Simulation summary

At the LDA level, an ultrathin sheet of silver aluminum chloride (AgAlCl4) (C2/m) (4-layer stack) shows a valence band maximum below the vacuum level of 6.6 eV.
At the revPBE+D3(BJ) level, the (110) rock-salt InN surface (6.6 Å thick film) shows a mean density of states in a window of roughly ±0.2 eV centred on E_F of 0.186 states/eV per atom.
At the PBE+D3 level, copper cadmium tin oxide (Cu2Cd3Sn3O8) (C2) shows a theoretical largest gap near E_F of 0.412 eV and a theoretical HOMO-LUMO gap of 0.412 eV.
At the PBE level, a (010)-oriented surface of zinc titanium molybdenum oxide (ZnTiMoO6) (Cm) (5.5 Å thick film) shows a valence band maximum below the vacuum level of 7.2 eV.